Calculated properties

At the binary-encounter-Bethe (BEB) theory on G0W0 levels//ωB97X-D3(BJ) level, gaseous Ni(PH3) (name: (phosphine)nickel) (remark: not checked against measurements) shows a total electron-impact ionization cross section at 50 eV of 11.0 Å², a total electron-impact ionization cross section at 70 eV of 11.5 Å², a total electron-impact ionization cross section at 100 eV of 11.5 Å², a total electron-impact ionization cross section at 200 eV of 9.89 Å², a total electron-impact ionization cross section at 500 eV of 6.50 Å² and a total electron-impact ionization cross section at 1000 eV of 4.17 Å². According to r2SCAN+rVV10, the reaction In-O + HF → In-F + H-O of one molecule with one In-O bond in InGaZnO4 (amorphous) (at one 2.2 Å bond picked for a low transition state, with the attacked In bonded to 5 O, and the leaving O to 2 Zn and 2 In at angles of 103°, 104° and 105° to the bond, before the molecule comes) (remark: a learned potential made the glass) has a QTAIM charge of the attacked In center of 1.90 e and an atoms-in-molecules (AIM) net charge of the leaving oxygen of -1.26 e. According to PBE0-D3(BJ)//ωB97X-D3(BJ), GeCl3(hfac) + e⁻ → GeCl3 + hfac⁻ (gas-phase DEA) (hfac: hexafluoroacetylacetonato) (remark: not checked against measurements) has a reaction threshold energy from thermochemistry at 0 K of -1.19 eV. According to r2SCAN+rVV10//rev-vdW-DF2, WOCl4/CH3-covered tetragonal WSi2(112) (Si-terminated, 4.8 CH3/nm²) (periodic surface cell of 1.24 square nanometres) (remark: the same calculation in rev-vdW-DF2 missed its lab check on clean surfaces; includes a transfer of charge that depends on the cell, and is probably overstated; an adsorbed state may be short-lived; it binds differently on the clean surface) has a ΔE_ads relative to the clean surface (positive = weaker adsorption) of 1.69 eV. According to r2SCAN on r2SCAN+rVV10 geometries, a Nb atom (bonded to 5 Cl, and to O of the surface) of intact adsorbed NbCl5 on silicon (100) surface (2×1) whose dimers each carry one hydrogen atom and one OH group, with all the groups on the same side of the row (areal coverage of 0.85 per square nanometer) (remark: the surface is metastable, as it has a lower form) has a net Bader charge of the niobium atom in the ground state of 2.45 e. According to DFT-r2SCAN, a beryllium–oxygen defect pair (Be_Si–O_i) in 4H-silicon carbide (P63mc) (4H polytype, charge 0, Cs symmetry, local vibrational mode: the highest of 2, shared by the defect's Be and O) has a fraction of the mode's kinetic energy localized on the defect's Be atom of 0.60, a fraction of the mode's kinetic energy localized on the defect's O atom of 0.33, a kinetic energy fraction of the mode localized on a C neighbor at 1.71 Å from the defect Be of 0.02 and a vibration angle of the defect's Be atom with respect to the c-axis of 36 deg. At the DFT-PBEsol level, W at the fcc Cu Σ27(115)[1-10] symmetric tilt grain boundary (1.00 nm² per solute atom) (remark: only its sign in r2SCAN was checked against measurements) shows an effect of solute on work of separation, per solute atom, Rice-Wang (positive = cohesion-enhancing, negative = embrittling), ground-state solute site on either fracture surface of 0.19 eV. According to HISS, interstitial O near the interface of amorphous ZrO2 on amorphous Al2O3 (5.1 Å into the amorphous Al2O3 from interface 2, bonded to 2 O at charge +2, bonded to 3 Al at charge -2) (remark: one site in one model; the defect moves or rebonds away from this site; not converged with the cell's size; the same calculation in HSE06 missed its lab check) has an effective U for charge state -1 of -0.68 eV. At the r2SCAN-D4/SMD//B3LYP-D4 level, aqueous Mo-O scission with OH⁻ as the etching species (MoO2(OH)-OMoO2OH cluster for MoO3) (no additional explicit H2O molecules, 1 mol/L etchant, hydrolytic route) (remark: this method missed its lab check; the metal has fewer neighbors than in many solids, so may react far more easily than its film; the metal may hold too few waters; with so few waters the barrier may be far off; ωB97M-V's barriers on metals are below measured ones; forms with a further bridge, which can be much lower, were left out) shows a Gibbs free energy barrier at 25 °C (largest rise from the reactants or any preceding minimum) of 21.8 kJ/mol and a log10 of the Eyring rate constant per bond (s⁻¹) at 25 °C and 1 M etchant of 9.0. According to r2SCAN+rVV10//rev-vdW-DF2, the reaction BH3* → BH2* + H* on Rh(111) precovered with 11.9 F per nm² (1.01 nm² cell) (remark: the same calculation in rev-vdW-DF2 missed its lab check on clean surfaces' barriers; the slab's lower magnetic state isn't used) has an ETS − EIS, with the adsorbed reactant as initial state of 0.40 eV, a reverse activation barrier from the separately adsorbed products of 0.17 eV and a ΔEa,app (covered − clean), with gas-phase reference states of 1.91 eV. At the DFT-r2SCAN level, a phosphorus–titanium defect pair (P_Si–Ti_Hf) in hafnon (hafnium silicate) (charge 0, C2v symmetry, atom: the defect's P, with 4 O as neighbours) shows a highest local vibrational mode (LVM) frequency with only this atom allowed to move of 787 cm^-1, a second-highest vibrational wavenumber from the single-atom partial Hessian (all other atoms frozen) of 768 cm^-1 and a single-atom vibrational frequency in the softest direction with all other atoms frozen of 670 cm^-1. According to PBEsol on r2SCAN+rVV10 geometries, a free-standing (011) slab of polar orthorhombic (Pca21) HfO2 with 8 cation layers (polar c axis, coverage of 3 H2O per 37 Å² on each face) (remark: the same calculation in r2SCAN+rVV10 missed its lab check; includes the effect of the field from its faces' net charge; the bare film is only metastable) has a [E(slab + n H2O) − E(bare slab) − n E(H2O)]/n of -1.400 eV. According to RPBE, a nitrogen–vacancy defect pair (N_i–Va_Al) in monoclinic AuAl (P21/m) (vacancy on the 2e Al site whose nearest neighbor is Au at 2.59 Å, in a hole beside the vacant site, cell with β = 92°) (remark: not checked against measurements; a lower pair with a displaced host atom isn't counted; only metastable, as the same atoms are lower as a pair) has a relative formation energy of N (most stable site = 0) under extreme Au-rich conditions, at which a native defect forms at no energy cost of 0.90 eV, a relative formation energy of N (most stable site = 0) under extreme Al-rich conditions, at which a native defect forms at no energy cost of 2.62 eV and a formation energy above that of the most favorable N site, for chemical potentials at the middle of their allowed range of 1.76 eV. At the DFT-HSE06 level, interstitial H near the interface of SiO2 on Si0.75Ge0.25(110) strained to Si (0.3 Å into the Si0.75Ge0.25 from interface 1, bonded to 2 Si at charge +1, bonded to 1 Si at charge -1) (remark: one site in one model; a metastable level; its rebonding leaves an atom further out short of a bond; this method missed its lab check) shows an Et − Ev (0/-1), a-SiO2 of 4.04 eV and a trap depth below the conduction band of amorphous SiO2, 0/-1 transition of 3.44 eV. According to r2SCAN+rVV10 on rescaled r2SCAN geometries, Br trapped at a vacancy of Al in RuAl (Pm-3m) (Br next to 8 Ru and 6 Al, including the vacancy's formation, Br taken from HBr with release of H2, removed Al referred to the pure element) (remark: not checked against measurements) has a solution energy E_sol excluding zero-point energy of 4.61 eV and a solution energy including r2SCAN zero-point energy of 4.61 eV. According to G0W0@ωB97X-D3(BJ)//ωB97X-D3(BJ), gaseous ZnH(OMe) (name: hydrido(methoxo)zinc) (remark: not checked against measurements) has a BE of occupied level 2 (levels counted from the highest, degeneracies grouped) of 10.3 eV, a BE of occupied level 3 (levels counted from the highest, degeneracies grouped) of 12.2 eV, a BE of occupied level 4 (levels counted from the highest, degeneracies grouped) of 14.3 eV, a BE of occupied level 5 (levels counted from the highest, degeneracies grouped) of 15.1 eV, a BE of occupied level 6 (levels counted from the highest, degeneracies grouped) of 15.2 eV and a BE of occupied level 7 (levels counted from the highest, degeneracies grouped) of 17.6 eV. At the DFT-r2SCAN level, a Ga atom (bonded to 4 O at 1.80 to 1.88 Å) (the higher in coupling of 2 such) in Ga-Zn-O in the amorphous phase (Ga:Zn at. ratio 2:1) (pristine structure from quench run 4) (remark: such values missed their lab check; a learned potential made the glass) shows a ⁷¹Ga C_Q of 11.9 MHz and a quadrupole asymmetry parameter η of 0.33. According to r2SCAN + one-dimensional multiphonon theory with HSE06 coupling, the platinum interstitial (Pt_i) in corundum (alumina) (net magnetization 1 μB (q = +1), 0 μB (q = 0)) (remark: one vibration describes it poorly; other routes probably dominate; such values missed their lab check badly, and real capture can be far faster) has a direct multiphonon electron capture cross-section at room temperature, charge state +1 of 3.3e-23 cm². According to PBEsol on rescaled r2SCAN geometries, diffusion of interstitial helium in orthorhombic zirconium disilicide (ZrSi2) (Cmcm) (remark: not checked against measurements; reaching this path from the most stable site may cost more) has an activation energy for migration along [001] neglecting zero-point energy of 1.26 eV and a migration energy Em along [001] including r2SCAN ZPE of 1.22 eV. According to PBE0-D3(BJ) on r2SCAN+rVV10 geometries, the reaction Zr-O + H2 → Zr-H + H-O of one molecule with one Zr-O bond in Zr2Al2O7 (amorphous) (for one 2.17 Å Zr–O linkage taken as typical, its attacked Zr having 7 bonds to O and its outgoing O having 1 to Al and 2 to Zr, at 97° and 107° to the linkage) (remark: not checked against measurements; a learned potential made the glass; the search is unsure in glasses with a metal) has a relative energy ΔE of the reactant complex (free gas + empty glass = 0) of 0.44 eV. At the DFT-r2SCAN level, the 13 non-hydroxyl O atoms (those within 4 Å of the defect) at interstitial H (charge +1; as a hydroxyl; nearest metals Ga at 2.4 Å, Zn at 2.4 Å, Ga at 2.7 Å, Ga at 2.7 Å and Zn at 2.9 Å) in Ga-Zn-O in the amorphous phase (Ga:Zn at. ratio 1:1) (remark: not checked against measurements; a learned potential made the glass; includes a lasting rearrangement of the glass; without the cell's charged background, about 0.2 eV higher per unit of positive charge) shows an average O 1s XPS binding-energy shift (initial-state approximation, referenced to the same atoms without the defect) of 0.14 eV. According to r2SCAN+rVV10, the removal of one surface atom as CoCl3(g) on initially bare Co(0001), after adsorbing 6.3 Cl per nm² (0.63 nm² cell) (remark: not checked against measurements; an upper bound) has an energy required for removal at the least strongly held site found, any ligands being taken from the surface of 6.93 eV. According to r2SCAN on HSE06 geometries, a calcium–titanium defect pair (Ca_Al–Ti_Al) in wurtzite aluminum nitride (P63mc) (charge -1, spin 1/2, about Cs symmetry, nucleus: Ca with 5 N at 2.18 to 2.93 Å, part of the defect, 3.11 Å from the atom with the most spin) has a ⁴³Ca quadrupolar coupling constant CQ of -2.02 MHz and a N↑ − N↓ in the atom's Voronoi cell of 0.004 electrons. At the PBEsol on HSE06 geometries level, tungsten substituting for germanium (W_Ge) in rutile germanium dioxide (charge +1, spin 1/2, about D2h symmetry, nucleus: W with 6 O at 1.92 to 1.94 Å, part of the defect and with the most spin) (remark: transition-metal guests' couplings missed their lab check; the orbital term is left out, and may be large; the isotropic part lacks core polarization) shows an axial part b of the tungsten-183 hyperfine interaction (A∥ = a_iso + 2b) of -32.4 MHz. At the DFT-r2SCAN level, substitutional chlorine (Cl_C) in cubic diamond (carbon) (net magnetization 3 μB (q = 0), 2 μB (q = -1)) (remark: the spin is unsure; such barriers missed their lab check, and real ones can be far lower) shows a Marcus electron-capture barrier, q = 0 of 0.17 eV. According to PBEsol on r2SCAN geometries, Ta migration by the vacancy mechanism in Ni2Al3 (P-3m1) (on Ni's site, paired with a vacancy of Ni) (remark: the same calculation in r2SCAN missed its lab check; may not be converged with the cell's size; an upper bound) has an extrinsic diffusion activation energy (fixed vacancy concentration) of 0.85 eV. At the LAK on r2SCAN geometries level, a Ga atom (neighbours O at 1.85, 1.94, 1.97, 1.99 and 2.04 Å; nearest metal Ga at 2.84 Å; 4.25 Å from the defect) at an O vacancy with one H 3.6 Å away (charge 0; as H on metal; the missing O was bonded to 3 In and 1 Ga; the metals nearest to the vacant site are Zn at 1.7 Å, Ga at 1.8 Å, In at 2.5 Å, Zn at 2.9 Å and Zn at 3.5 Å) in amorphous In-Ga-Zn-O (In:Ga:Zn = 3:1:2) (remark: a learned potential made the glass; this form is never the stable one in HSE06) shows a site-projected s spin magnetisation (PAW sphere) of 0.002 electrons, a p component of the local spin magnetization in the PAW sphere of 0.002 electrons and a d component of the site-projected spin magnetisation (PAW sphere) of 0.000 electrons. At the DFT-r2SCAN level, a Zn atom (bonded to 3 O and 1 H; to 4 O without the defect; 1.90 Å from the defect) at an O vacancy holding one H (charge -1; as H on metal; the missing O was bonded to 1 Ga and 3 Zn; nearest metals Zn at 1.8 Å, Zn at 1.9 Å, Ga at 2.3 Å, Zn at 2.4 Å and Zn at 3.3 Å) in Ga-Zn-O in the amorphous phase (Ga:Zn at. ratio 1:2) (remark: not checked against measurements; a learned potential made the glass; metals trap two of the electrons, and in HSE06 such forms are almost never as stable as charge +1; includes a lasting rearrangement of the glass; without the cell's charged background, about 0.2 eV higher per unit of positive charge; with the core hole its sign may differ) shows an initial-state contribution to the Zn 1s binding energy shift from the average over Zn atoms in the defect-free film of 0.13 eV and a Zn 1s binding energy shift in the initial-state approximation, relative to the same atom without the defect of 0.70 eV. At the DFT-r2SCAN level, a Zn atom (bonded to 3 O; to 4 O without the defect; 1.87 Å from the defect) at an O vacancy (charge 0; the missing O was bonded to 2 In and 2 Zn; nearest metals In at 1.6 Å, Zn at 1.9 Å, In at 2.2 Å, Zn at 2.7 Å and In at 3.8 Å) in In-Zn-O in the amorphous phase (In:Zn at. ratio 5:1) (remark: such values missed their lab check; a learned potential made the glass; it may ionize in a larger cell) shows a ⁶⁷Zn quadrupolar coupling constant C_Q of 16.3 MHz and a quadrupole asymmetry parameter η of 0.82. At the HISS level, a fluorine–hydrogen defect pair (F_O–H_i) in alpha-quartz silica (P3221) (total magnetic moment 0 μB for q = +2 and 1 μB for q = +1, metastable configuration at q = +1) (remark: one charge is never the lowest (negative U); the pair isn't bound at some charges; one vibration describes it poorly; from an extrapolated curve; such values missed their lab check) shows a dimensionless Huang–Rhys coupling constant S for the defect relaxing in charge state +1 from its charge +2 geometry of 120. According to DFT-r2SCAN, interstitial W in amorphous Zr2Al2O7 (defect charge +3, EF at mid-gap, mean over cells (lowest-energy site in each)) (remark: not checked against measurements; a learned potential made the glass) has a solution energy relative to bulk W of 2.10 eV and a solution energy with a gas-phase W atom as reference of -5.83 eV. According to DFT-r2SCAN, an extra Mo atom in amorphous sp²-bonded BN (charge +2 e, most stable site in each amorphous cell, cell-averaged) (remark: the glass is a bond-switching model) has a Bader effective charge of Mo, positive for electron loss of 1.45 e and a total spin moment of the cell of 2.7 μB.